According to RPBE on rescaled rev-vdW-DF2 geometries, substitutional S at the Mo site 2.3 Å below the Mo/Si-terminated (110) surface of tetragonal MoSi2 (S moves off-site on relaxation) (remark: the same calculation in rev-vdW-DF2 missed its lab check on pure metals) has a S_Mo defect formation energy with chemical potentials from gas-phase H2S minus H2 for S and the elemental solid for Mo of 4.17 eV and an energy of the impurity at this site relative to the same kind of site 4.6 Å deep (negative means more stable here) of -1.12 eV.